Calculated properties

According to r2SCAN, PtPdTeO₆ (P-31c) has an in-plane electron effective mass m*ab of 1.3 mₑ and an electron m* (∥ c) of 2.5 mₑ.
At the r2SCAN level, Ga₂FeSe₂S₂ (C2) shows an electron mass parallel to the b-axis of 1.9 mₑ, an electron effective mass at 4° from the c axis of 2.9 mₑ and an effective mass of conduction electrons along a direction inclined 4° to the reciprocal lattice vector a* of 5.9 mₑ.
According to r2SCAN+U, Ni₆OF₁₁ (Cm) has an electron mass parallel to the b-axis of 16 mₑ.
According to r2SCAN+rVV10, B₂O₃ (boric oxide) (C2/m) has an electron mass parallel to the b-axis of 0.51 mₑ, a conduction-band effective mass at 3° from the normal to the (001) plane of 6.3 mₑ and an electron effective mass me* at 3° from a of 13 mₑ.
According to r2SCAN+rVV10, Sr₁₄Sn₃P₁₂ (strontium tin phosphide) (R3) has an in-plane electron effective mass m*ab of 2.8 mₑ and an electron m* (∥ c) of 1.5 mₑ.
At the r2SCAN+rVV10 level, C₁₃H₁₆N₂O₃ (P-1) shows an electron effective mass at 5° from the c axis of 7.7 mₑ and an effective mass of electrons at an angle of 18° to [110] of 17 mₑ.
According to r2SCAN, KSb3O4Cl2 (Amm2) has an electron effective mass along a of 0.43 mₑ, an electron mass parallel to the b-axis of 0.45 mₑ and an electron m* (∥ c) of 49 mₑ.
At the r2SCAN level, LaAuO₃ (lanthanum gold oxide) (P2₁/m) shows an electron mass parallel to the b-axis of 1.8 mₑ, an electron effective mass along a of 2.0 mₑ and a conduction-band effective mass normal to the (001) plane of 46 mₑ.
According to r2SCAN+U+rVV10, Li₂Mn(SO₄)₂·2H₂O (P2₁/c) has an electron m* (∥ c) of 0.56 mₑ, an electron mass parallel to the b-axis of 0.64 mₑ and an effective mass of electrons normal to the (100) plane of 0.70 mₑ.
According to r2SCAN, Ca2Al3O6F (P-1) has an effective mass of electrons at an angle of 3° to [01−1] of 0.46 mₑ, an effective mass of electrons at an angle of 17° to [011] of 0.47 mₑ and an electron effective mass me* at 8° from a of 0.49 mₑ.
At the r2SCAN+rVV10 level, Tl₂SrCdCl₆ (thallium strontium cadmium chloride) (R-3) shows an in-plane electron effective mass m*ab of 0.93 mₑ and an electron m* (∥ c) of 0.63 mₑ.
According to r2SCAN+U+rVV10, scacchite (MnCl2) (R-3m) has an in-plane electron effective mass m*ab of 1.2 mₑ.